DFT results

r2SCAN predicts that DyPdSn (space group Pnma) has a bulk modulus of 102 GPa.
r2SCAN predicts that ScZrS₂ (space group R3̄m) (no spin) has a cell volume per atom of 17.7 Å³/atom.
r2SCAN+rVV10 gives Fe₆CoGe (space group R3̄m) a maximum local magnetic moment of 2.91 μ_B, a volume magnetization μ_0M of 2.19 T, an abs((N_↑ − N_↓)/(N_↑ + N_↓)) at E_F of 37 % and an E(lowest non-FM order) − E(FM) of 47 meV per magnetic atom.
DD-r2SCANH with spin-orbit coupling predicts that AgAl₃As₂Se₂ (space group P4̄m2) has a calculated band gap of 2.38 eV.
r2SCAN gives Pd₆Te (space group R3̄m) a magnetization M of 0.00 μ_B/atom.
r2SCAN predicts that CuHg2GaS4 (space group Pmn21) has a ΔH_f of -0.45 eV atom⁻¹.
r2SCAN predicts that HfTaC2 (space group R-3m) (no spin) has a cell volume per atom of 11.7 Å³/atom.
HSE06 with spin-orbit coupling predicts that Sr₃Al₂As₄ (space group C2/c) has a ΔE_g (smallest vertical gap minus band gap, HSE06 with SOC) of 0.00 eV and an E_g(HSE06) − E_g(HSE06+SOC) of 0.03 eV.